Compound  Space group  Case  Method  Remark  Result
reaction Ir(CH2CHCCH2)(Cp)* → Ir(Cp)* + CH2CHCCH2* on Ir(111)  -  -  r2SCAN+rVV10//rev-vdW-DF2  this method puts whole depositions too far uphill  ΔE of reaction with adsorbates at infinite separation -0.36 eV
4H-SiC (P63mc) with In on 2.08% of the Si sites (1.0×10²¹ cm⁻³)  -  periodic array of neutral dopants, site beside 4 C (hexagonal), at the undoped r2SCAN lattice, site symmetry 3m, no spin-orbit coupling  r2SCAN  the same calculation in HSE06 missed its lab check; another form is close in energy, and other methods may prefer it  hole optical effective mass along c from the rigid bands of the pristine host at equal carrier density 1.02 m_e; m_opt,⊥c of the pristine host under rigid-band hole doping to the same carrier concentration 1.11 m_e
monoclinic InGaZnO4  #10  missing oxygen atom (VO), ordered-cation cell, O site, neighbours 1 Ga + 3 In, d_avg = 2.15 Å, M = 0 μB (q = +2), M = 1 μB (q = +1), metastable at q = +1  DD-r2SCAN  one charge is never the lowest (negative U); from an extrapolated curve; such values missed their lab check  lattice relaxation energy in charge state +1, starting from the relaxed structure of charge state +2 0.89 eV; Huang–Rhys factor in charge state +1, starting from the geometry of charge state +2 35
SiC  P63mc  Te on Si's site at the single Shockley stacking fault (4,2) on (0001), 6H polytype, Zhdanov numbers counted towards the Si face, charge 0  PBEsol on r2SCAN geometries  not checked against measurements  ΔE_seg (site adjacent to the fault plane, nearest position, negative = segregation favored) -0.168 eV; E_seg at the most stable site near the fault, negative for binding -0.202 eV
decomposition of surface-bound CH3N(CH)CH2CN(CH2)CH3 to surface-bound CH3N(CH)CH2CN(CH)CH3 and hydrogen adatom on Co(0001)  -  -  r2SCAN+rVV10//rev-vdW-DF2  not checked against measurements; its magnetic state may differ from rev-vdW-DF2's  ΔE of reaction with adsorbates at infinite separation -0.01 eV
Si(100)-(2×1) with one H on each dimer atom and adsorbed SiI4  -  molecularly adsorbed at 0.85 per nm²  r2SCAN+rVV10  not checked against measurements  electronic adsorption energy ΔE_ads, exothermic negative -0.45 eV
gas-phase dissociation NHEt → CH2=NH + CH3  -  parent molecule: ethylaminyl radical  B2GP-PLYP-D3(BJ)//ωB97X-D3(BJ)  not checked against measurements  ΔE_diss(0 K) 0.84 eV
β-Si3N4(0001) with 6.0 NH2 and 6.0 NH per nm²  -  band of the N-H stretch of NH bonded to two Si (one mode per cell) at the reacting site after the step N-HfCl3* + NH3 → N-HfCl2(NH2)* + HCl (earlier: HfCl4 binds at N-H and loses Cl as HCl), 1.5 nm² cell  r2SCAN+rVV10  such values missed their lab check in r2SCAN+rVV10; the product may have lower forms  harmonic wavenumber 3461 cm-1; anharmonic wavenumber estimated from a Morse potential 3295 cm-1; harmonic wavenumber after deuteration (H → D) 2529 cm-1
gaseous MoBr2(CO)4  -  name: dibromotetracarbonylmolybdenum  binary-encounter-Bethe (BEB) theory on Hartree-Fock orbitals with an ωB97M-V threshold  not checked against measurements; Hartree-Fock's electronic state may differ from DFT's  total electron-impact ionization cross section at the peak 21.7 Å²; electron energy at the ionization cross section maximum 79 eV
HfBr4 on a-SiO2 with 2.1 OSiMe3 and 2.1 OH per nm²  -  molecularly adsorbed at 0.69 per nm²  HSE06-D3//r2SCAN+rVV10  not checked against measurements; distant slab atoms move, so it may depend on the cell's size; one small patch, and a learned potential made the glass; the surface is metastable, as it has a lower form  electronic adsorption energy ΔE_ads, exothermic negative -1.64 eV
gas-phase dissociative ionization e⁻ + SiEt(OMe) → Si(OMe)⁺ + C2H5 + 2 e⁻  -  -  B2GP-PLYP-D3(BJ)//ωB97X-D3(BJ)  not checked against measurements  0 K thermochemical threshold energy 9.02 eV
cubic ZnSe  -  zirconium substitutional on zinc (ZrZn), each chemical potential set to the energy per atom of the pure element  rev-vdW-DF2 with HSE06 band edges  not checked against measurements  defect formation energy at mid-gap 0.16 eV; most stable charge state with the Fermi level at midgap 2 e